When the (110) surface of Zr [Fm-3m] (4.7 Å film) is calculated with r²SCAN, the nearest-neighbor distance averaged over all atoms is 3.035 Å, the extent of the slab's atomic coordinates along the surface normal is 2.977 Å and the separation of the closest pair of atoms is 2.977 Å. When a (001) thin film of Pd3AuSn (roughly 9 angstroms thick, using the ordered phase's crystallographic axes, outermost tin atoms replaced by antimony) is calculated with GGA-PBEsol, the nearest-neighbor distance averaged over all atoms is 2.702 Å, the distance between the outermost atomic planes is 7.143 Å and the distance from a substituted site to the nearest host atom in the film is 2.695 Å.